DFT results

| crystal | space group | method | result |
|---|---|---|---|
| KNaLiPS4 | I-4 | r2SCAN with spin–orbit coupling | valence spin splitting 0.00 meV; conduction spin splitting 0.00 meV |
| Tl4ThSe4 | C2/m, No. 12 | r2SCAN with spin–orbit coupling | valence spin splitting 0.00 meV; valence spin splitting coefficient α 0.00 eV Å; conduction spin splitting 0.00 meV; conduction spin splitting coefficient α 0.00 eV Å |
| NaTl2RhF6 | Fm-3m, No. 225 | r2SCAN with spin–orbit coupling | valence spin splitting 0.00 meV; valence spin splitting coefficient α 0.00 eV Å; conduction spin splitting 0.00 meV; conduction spin splitting coefficient α 0.00 eV Å |
| Tl2SrCeS4 | P2/m | r2SCAN with spin–orbit coupling | valence spin splitting 0.00 meV; valence spin splitting coefficient α 0.00 eV Å; conduction spin splitting 0.00 meV; conduction spin splitting coefficient α 0.00 eV Å |
| Cs4Re6(CN)4S9 | P-1, No. 2 | r2SCAN with spin–orbit coupling | valence spin splitting 0.00 meV; valence spin splitting coefficient α 0.00 eV Å; conduction spin splitting 0.00 meV; conduction spin splitting coefficient α 0.00 eV Å |
| C11H14O3S2 | P2_1, No. 4 | r2SCAN with spin–orbit coupling | valence spin splitting 0.00 meV; conduction spin splitting 1 meV |
| BaCaMgAsP | Cmc2_1, No. 36 | r2SCAN with spin–orbit coupling | valence spin splitting 16 meV; valence spin splitting coefficient α 0.28 eV Å; conduction spin splitting 0.00 meV |
| Cs2MgI3Br | Immm, No. 71 | r2SCAN with spin–orbit coupling | valence spin splitting 0.00 meV; valence spin splitting coefficient α 0.00 eV Å; conduction spin splitting 0.00 meV; conduction spin splitting coefficient α 0.00 eV Å |
| Cs3Ca2At2Cl5 | I4/mmm, No. 139 | r2SCAN with spin–orbit coupling | valence spin splitting 0.00 meV; valence spin splitting coefficient α 0.00 eV Å; conduction spin splitting 0.00 meV; conduction spin splitting coefficient α 0.00 eV Å |
| Tl5BiF8 | R-3m, No. 166 | r2SCAN with spin–orbit coupling | valence spin splitting 0.00 meV; valence spin splitting coefficient α 0.00 eV Å; conduction spin splitting 0.00 meV; conduction spin splitting coefficient α 0.00 eV Å |
| Ba5Ga4Se10 | Fmm2, No. 42 | r2SCAN with spin–orbit coupling | valence spin splitting 3 meV; valence spin splitting coefficient α 0.06 eV Å; conduction spin splitting 11 meV |
| Ag3RhF6 | P21/c | r2SCAN with spin–orbit coupling | valence spin splitting 0.00 meV; valence spin splitting coefficient α 0.00 eV Å; conduction spin splitting 0.00 meV; conduction spin splitting coefficient α 0.00 eV Å |
| K5LiGe2O7 | P2_1/c, No. 14 | r2SCAN with spin–orbit coupling | valence spin splitting 0.00 meV; valence spin splitting coefficient α 0.00 eV Å; conduction spin splitting 0.00 meV; conduction spin splitting coefficient α 0.00 eV Å |
| Ca2MgSnCl8 | P2/m, No. 10 | r2SCAN with spin–orbit coupling | valence spin splitting 0.00 meV; valence spin splitting coefficient α 0.00 eV Å; conduction spin splitting 0.00 meV; conduction spin splitting coefficient α 0.00 eV Å |
| YNb2O5N | P1 | r2SCAN with spin–orbit coupling | valence spin splitting 0.00 meV; conduction spin splitting 0.00 meV |
| Ca2BiGaO6 | P2_1/c, No. 14 | r2SCAN with spin–orbit coupling | valence spin splitting 0.00 meV; valence spin splitting coefficient α 0.00 eV Å; conduction spin splitting 0.00 meV; conduction spin splitting coefficient α 0.00 eV Å |